* molybdenum(110)/monolayer tin monoxide: r2SCAN+rVV10 unrelaxed separation energy per unit area 1.76 J/m², interlayer distance 2.57 Å, work function Φ of the contact 4.68 eV, E$_{vac}$(with sheet) − E$_{vac}$(without sheet) -0.688 eV
* nickel(100)/monolayer bismuth selenide: r2SCAN+rVV10 (remark: the sheet didn't stay whole) unrelaxed separation energy per unit area 4.43 J/m², interlayer distance 1.56 Å, work function Φ of the contact 5.02 eV, E$_{vac}$(with sheet) − E$_{vac}$(without sheet) -0.0784 eV